Crystal & Space group & System & Functional & Result \\
\hline
Mo & Im-3m & solute Ge on the (110) surface, unreconstructed, with the step along [1-11], on the vicinal (5 4 -1) surface with terraces 11.5 Å wide, one Ge per 8.1 Å of step, with Ge as an adatom on the terrace & DFT (PBEsol) & vertical distance above the unrelaxed terrace plane 1.81 Å; minimum Ge-Mo distance 2.49 Å \\
bare m-HfO$_{2}$(-111) surface & - & recoil ejection of Hf from the surface, kick 50° from the outward normal at a random open azimuth to the Hf atom, which has 6 Hf-O bonds to the surface and lies 0.91 Å below the highest atom, 1.31 nm² cell at 0 K, one trajectory after a recoil of 37.87 eV, the departing fragment being the kicked atoms with any ligands that hung on them, less any that have broken away & r2SCAN molecular dynamics & normal kinetic energy of the departing fragment at 113.16 fs 3.63 eV; normal kinetic energy of the departing fragment at 141.49 fs 2.07 eV; normal kinetic energy of the departing fragment at 176.2 fs 2.46 eV; normal kinetic energy of the departing fragment at 205.92 fs 2.35 eV \\